a random fcc Cu0.25Au0.75 alloy / r2SCAN / average net Bader charge of Au -0.12 e / average net Bader charge of Cu 0.37 e